hexagonal Al₉Mn₃Si [P6₃/mmc, hexagonal], point defect Mo_Mn, 1 out of 6 by r2SCAN+rVV10 => substitutional energy 0.4 eV
RhMnSe4 [P2/m], sheet, 1 layer by DFT (LDA) => magnetization M 0.5 μB per atom
cubic IrV₆Ge [Pm-3, cubic] by DFT-r2SCAN => density of states N(E) averaged over approximately E_F ± 0.4 eV 0.947 states/eV per atom
rhombohedral Al₂FeLaO₆ [R3, rhombohedral], point defect V_Al× (site 1 of 2), 40-atom cell, chemical potentials of the pure elements by DFT-r2SCAN (remark: not the ground state; doubtful) => formation energy 9.9 eV
hexagonal RhTiP [P-62m, hexagonal], (10-10) facet, 16.2 Å thin film by MS-PBEl => work function φ 3.6 eV
tetragonal SnPdPt₆ [P4/mmm, tetragonal], point defect Si_Sn, 1 out of 4 by DFT-r2SCAN => density of states N(E) averaged over approximately E_F ± 0.4 eV 0.924 states/eV per atom
tetragonal Sn₅Mo [I4/mcm, tetragonal] by DFT-r2SCAN => density of states N(E) averaged over approximately E_F ± 0.4 eV 0.234 states/eV per atom
trigonal Ge₃Zr₂TiO₉ [P3, trigonal], point defect B_Ge (site 2 of 3), 1 out of 9 by DFT (LDA) (remark: doubtful: it includes the strain energy of another functional's geometry) => substitutional energy 0.8 eV
monoclinic Ni₇Pt₂Co₂ [C2/m, monoclinic] by DFT-HSE06 => magnetization M 1.0 μB per atom
CoPtNi3 [I4mm] by DFT-r2SCAN => density of states N(E) averaged over approximately E_F ± 0.2 eV 1.218 states/eV per atom, DOS spin polarization near E_F -73.35 %, maximum spin magnetic moment on a single atom 1.994 μB
CdSnHg2Se4 [Pmn21] by DFT-HSE06 => ΔH_f -0.4 eV per atom
Y3CuAl3 [P-1], Ge substituting for Al (next to 2 Al), 1 in 12 by N12 => density of states N(E) averaged over approximately E_F ± 0.4 eV 0.814 states/eV per atom
blue gold (In₂Au), (311) facet, 5.9 Å thin film by DFT (LDA) (remark: doubtful: it includes the strain energy of another functional's geometry) => surface formation energy 1.0 J/m2
cubic Gd₄Sb₃ [I-43d, cubic], point defect Sr_Gd, 1 out of 16 by DFT-HSE06 => density of states N(E) averaged over approximately E_F ± 0.4 eV 0.291 states/eV per atom, DOS spin polarization near E_F 81.25 %, total spin magnetic moment of the cell 116 μB, maximum spin magnetic moment on a single atom 7.470 μB
WMo3S2Se6 [Pm], neutral Se-on-S antisite (next to 2 Mo and 1 W), 24-atom cell by GFN1-xTB (tight binding) (remark: doubtful: it relaxed to a cell whose proportions differ from the given one's by over 8%) => computed largest energy gap near the Fermi level 1.193 eV, computed occupied-unoccupied gap 1.193 eV
ScTaRuFe [F-43m] by DFT-PBEsol (remark: doubtful) => density of states N(E) averaged over approximately E_F ± 0.4 eV 0.387 states/eV per atom
tetragonal CuAuSrSi₂ [I-4m2, tetragonal], (100) facet, 8.5 Å thin film by WC (remark: doubtful: it includes the strain energy of another functional's geometry) => surface formation energy 1.3 J/m2
orthorhombic Ga₄Au₂YCa [Amm2, orthorhombic], point defect Ti_Ca, 1 out of 4 by DFT-PBEsol => substitutional energy 1.5 eV
MnP-type RhGe, (001) facet, 6.5 Å thin film by DFT-r2SCAN => work function φ 4.8 eV
orthorhombic CuCa₂O₃ [Immm, orthorhombic], point defect H_O (next to 1 Cu), dopant: H, 6.67% by DFT-r2SCAN => a 3.240 Å, lattice parameter b 3.816 Å, c lattice constant 12.11 Å, average distance from the dopant site to its nearest neighbor 1.742 Å, atomic volume change ΔΩ/Ω_0 0.665 %
trigonal IrMgRbCl₆ [P312, trigonal] by HSEsol+SOC => computed direct band gap 3.631 eV
ScNbCo4 [F-43m] by vdW-DF-cx => density of states N(E) averaged over approximately E_F ± 0.4 eV 1.296 states/eV per atom
SrLaSi3 [Cmcm] by PET-MAD-S 1.6 (machine-learned potential) => ΔH_f -0.6 eV per atom
MnFe2Co [Pmm2] by MEAM (force field) => average volume per atom 12 Å^3/atom
YPdAl [Pnma] by HSE03 => computed bandgap 0.0 eV
MgAg2SiSe4 [I-42m] by SevenNet-l3i5 (machine-learned potential) => ΔH_f -0.5 eV per atom
Pd2Se3 [Cmcm], sheet, 1 layer by HSE06+D3 => computed direct band gap 1.456 eV
tetragonal Ca₅Ba₄ [I4/mmm, tetragonal], point defect Sr_Ba, 1 out of 12 by DFT-r2SCAN => substitutional energy 0.0 eV
CoAgAl2 [P-3m1], Sn substituting for Al, 1 in 18 by DFT-PBEsol => density of states N(E) averaged over approximately E_F ± 0.4 eV 0.513 states/eV per atom, DOS spin polarization near E_F -16.32 %, total spin magnetic moment of the cell 5.862 μB, maximum spin magnetic moment on a single atom 0.723 μB
In5P2Sb3 [Immm] by DFT-r2SCAN => a 3.998 Å, lattice parameter b 5.837 Å, c lattice constant 21.60 Å, mass density 6.596 g/cm^3, mean NN distance 2.829 Å, shortest interatomic distance 2.669 Å
CaCu2In [Pmma], (001) surface, 14.3 Å film by DFT-r2SCAN => density of states N(E) averaged over approximately E_F ± 0.2 eV 0.510 states/eV per atom
trigonal Ga₂MnV₃C₂ [P3m1, trigonal], point defect Cr_Mn, 1 out of 4 by r2SCAN+rVV10 (remark: doubtful) => total spin magnetic moment of the cell 11.69 μB